Crystal & Symmetry & expt. & Method & Result \\
\hline
C$_4$H$_6$N$_6$O$_6$ & P$\bar{1}$, No. 2 & - & r²SCAN+rVV10 shifted to the HSE06 gap & refractive index at long wavelengths 1.87; electronic permittivity 3.51; refractive index at 589 nm 1.98; birefringence at long wavelengths 0.624; birefringence at 589 nm 0.793; Abbe number 8.9 \\
Ag$_2$PbP$_2$O$_7$ & P$\bar{1}$, No. 2 & - & r²SCAN shifted to the HSE06 gap & refractive index at long wavelengths 1.84; electronic permittivity 3.38; refractive index at 589 nm 1.87; birefringence at long wavelengths 0.019; birefringence at 589 nm 0.020; Abbe number 40 \\
TlDyCdCl$_6$ & P$\bar{3}$1c, No. 163 & - & r²SCAN+rVV10 shifted to the HSE06 gap & refractive index at long wavelengths 1.81; electronic permittivity 3.26; refractive index at 589 nm 1.84; birefringence at long wavelengths 0.007; birefringence at 589 nm 0.007; Abbe number 30 \\
BiO(NO$_3$) & Pcca, No. 54 & - & r²SCAN+rVV10 shifted to the HSE06 gap & refractive index at long wavelengths 2.12; electronic permittivity 4.49; refractive index at 589 nm 2.19; birefringence at long wavelengths 0.117; birefringence at 589 nm 0.131; Abbe number 22 \\
Ca3Fe2O6 & I4/mmm & Ca3Fe2O6 (monoclinic): size of the birefringence 0.017 (at 589 nm, approximate) & r²SCAN+U shifted to the HSE06 gap & refractive index at long wavelengths 2.04; electronic permittivity 4.16; refractive index at 589 nm 2.12; birefringence at long wavelengths 0.081; birefringence at 589 nm 0.109; Abbe number 18 \\
C6HOF5 & P21/c & - & r²SCAN+rVV10 shifted to the HSE06 gap & refractive index at long wavelengths 1.66; electronic permittivity 2.76; refractive index at 589 nm 1.69; birefringence at long wavelengths 0.250; birefringence at 589 nm 0.273; Abbe number 28 \\
Bi$_2$NiMnO$_6$ & P2$_1$/c, No. 14 & - & r²SCAN+U shifted to the HSE06 gap & refractive index at long wavelengths 2.69; electronic permittivity 7.22; refractive index at 589 nm 2.93; birefringence at long wavelengths 0.046; birefringence at 589 nm 0.067; onset of direct absorption at 1 per μm 2.38 eV \\
Pb3Si2B6O16 & P-1 & - & r²SCAN shifted to the HSE06 gap & refractive index at long wavelengths 1.86; electronic permittivity 3.48; refractive index at 589 nm 1.89; birefringence at long wavelengths 0.030; birefringence at 589 nm 0.032; Abbe number 41 \\
WSI & F-43m & - & r²SCAN shifted to the HSE06 gap & refractive index at long wavelengths 2.96; electronic permittivity 8.74; refractive index at 589 nm 3.35; onset of direct absorption at 1 per μm 2.25 eV; calculated onset above band gap 0.34 eV; onset of direct absorption at 10 per μm 2.54 eV \\
Ba2IrTaO6 & Fm-3m & - & r²SCAN shifted to the HSE06 gap & refractive index at long wavelengths 2.29; electronic permittivity 5.22; refractive index at 589 nm 2.36; Abbe number 23; onset of direct absorption at 1 per μm 3.90 eV; calculated onset above band gap 0.64 eV \\
NiPd2F8 & C2/m & - & r²SCAN+U shifted to the HSE06 gap & refractive index at long wavelengths 2.11; electronic permittivity 4.43; refractive index at 589 nm 2.40; birefringence at long wavelengths 0.427; birefringence at 589 nm 0.900; onset of direct absorption at 1 per μm 2.64 eV \\
Cu$_3$NbSeS$_3$ & R3m, No. 160 & - & r²SCAN shifted to the HSE06 gap & refractive index at long wavelengths 2.58; electronic permittivity 6.66; refractive index at 589 nm 2.80; birefringence at long wavelengths 0.038; birefringence at 589 nm 0.051; onset of direct absorption at 1 per μm 3.06 eV \\
C12H24N10O8Zn & P-1 & - & r²SCAN+rVV10 shifted to the HSE06 gap & refractive index at long wavelengths 1.71; electronic permittivity 2.92; refractive index at 589 nm 1.75; birefringence at long wavelengths 0.380; birefringence at 589 nm 0.437; Abbe number 22 \\
Rb$_3$Y$_2$ScTe$_6$ & C2/m, No. 12 & - & r²SCAN shifted to the HSE06 gap+SOC & refractive index at long wavelengths 2.47; electronic permittivity 6.10; refractive index at 589 nm 2.79; birefringence at long wavelengths 0.166; birefringence at 589 nm 0.331; onset of direct absorption at 1 per μm 2.38 eV \\
BaAgInP2 & C2/m & - & r²SCAN+rVV10 shifted to the HSE06 gap & refractive index at long wavelengths 3.27; electronic permittivity 10.7; refractive index at 589 nm 3.76; birefringence at long wavelengths 0.125; birefringence at 589 nm 0.192; onset of direct absorption at 1 per μm 0.93 eV \\
PbB$_2$S$_4$ & Cccm, No. 66 & - & r²SCAN shifted to the HSE06 gap & refractive index at long wavelengths 2.58; electronic permittivity 6.67; refractive index at 589 nm 2.76; birefringence at long wavelengths 0.065; birefringence at 589 nm 0.112; Abbe number 12 \\